Formula & Symmetry & observed & Method & Remark & Bulk modulus [GPa] \\
\hline
B2 LuZn & Pm3̄m, No. 221 & - & GGA-PBEsol & - & 75 \\
chalcopyrite MgSnP₂ & - & - & r2SCAN meta-GGA & - & 63 \\
intermetallic Ca₆MgCd₃Ga₂ & I4mm, No. 107 & - & SevenNet-0 (machine-learned potential) & - & 31 \\
intermetallic Mg₄Pt₃AuAl₂ & C2, No. 5 & - & PET-OMat-S (machine-learned potential) & - & 93 \\
ZrVAs (zirconium vanadium arsenide) & I4/mmm, No. 139 & - & GGA-PBEsol & - & 168 \\
Mg₃Te₂S & Cm, No. 8 & - & r2SCAN+D3(BJ) & - & 22 \\
Cr₂GaC (chromium gallium carbide) & C2/m, No. 12 & Cr2GaC (MAX phase, P63/mmc): bulk modulus = 188 GPa & GGA-PBEsol & doubtful: it relaxed to a cell whose proportions differ from the given one's by over 8% & 186 \\
intermetallic Mo₅NbRh₂ & P4̄m2, No. 115 & - & PET-OMAD-S (machine-learned potential) & - & 247 \\